Calculated properties

r2SCAN meta-GGA run on Cu₃GeCl₂F₆ in C2/m finished: calculated VBM–CBM gap = 0.0 eV
r2SCAN meta-GGA run on NaLi₂TcO₄ in I-42m finished: average volume of sodium atoms by Bader partitioning = 8.3 Å3, average volume of lithium atoms by Bader partitioning = 3.1 Å3, average volume of technetium atoms by Bader partitioning = 12.2 Å3, average volume of oxygen atoms by Bader partitioning = 16.6 Å3
r2SCAN meta-GGA run on YRhCu₄ in F-43m finished: volume-normalised absorption cross-section of a small spherical particle in water over 400–700 nm = 19 μm²/μm³, volume-normalised absorption cross-section of a small spherical particle in water over 700–1350 nm = 3.9 μm²/μm³
r2SCAN meta-GGA run on Ti₃Pt₂Zn₂ in Cmmm finished: fractional change in magnetic moment per fractional change in volume = 0.98, bulk modulus under hydrostatic loading = 164 GPa
r2SCAN meta-GGA run on LaTiSe₃ in Pnma finished: largest spin magnetic moment in an atom-centered sphere = 0.78 Bohr magnetons, energy difference E_non-AM − EAM between the most stable non-altermagnetic and altermagnetic orders = -19 meV per magnetic atom
r2SCAN meta-GGA run on ScCuGa₂ in Cmcm finished: L* value = 78, a* value = 0.00, CIELAB b* = 3, C*ab = 3
r2SCAN meta-GGA run on BaZn2GaGe in I4mm finished: average volume of barium atoms by Bader partitioning = 25.7 Å3, average volume of zinc atoms by Bader partitioning = 18.0 Å3, average volume of gallium atoms by Bader partitioning = 21.5 Å3, average volume of germanium atoms by Bader partitioning = 25.3 Å3
r2SCAN meta-GGA run on Cs₂NaCuF₆ in Fm-3m finished: principal EFG component Vzz at the F site = 13.6 ×10²¹ V/m², asymmetry parameter η of the F EFG tensor = 0.00
r2SCAN meta-GGA run on BaSr2Au4 in Immm finished: mean Bader effective charge QB of Ba = 1.37 e, mean Bader effective charge QB of Sr = 1.38 e, mean Bader effective charge QB of Au = -1.03 e
r2SCAN+rVV10 run on YB in Cmcm finished: principal EFG component Vzz at the Y site = 8.60 ×10²¹ V/m², asymmetry parameter η of the Y EFG tensor = 0.34, principal EFG component Vzz at the B site = -1.06 ×10²¹ V/m², asymmetry parameter η of the B EFG tensor = 0.07, B quadrupolar coupling magnitude = 1.04 MHz, highest B NQR frequency = 0.523 MHz
r2SCAN meta-GGA run on LaPdAl2Ge in I4mm finished: principal EFG component Vzz at the La site = 5.14 ×10²¹ V/m², asymmetry parameter η of the La EFG tensor = 0.00, La quadrupolar coupling magnitude = 25.6 MHz, highest La NQR frequency = 5.48 MHz, principal EFG component Vzz at the Pd site = -1.61 ×10²¹ V/m², asymmetry parameter η of the Pd EFG tensor = 0.00
r2SCAN meta-GGA run on Rb₂MnSc₂S₆ in C2/m finished: sulfur 3p band centre (filled states only, valence band top at zero) = -2.20 eV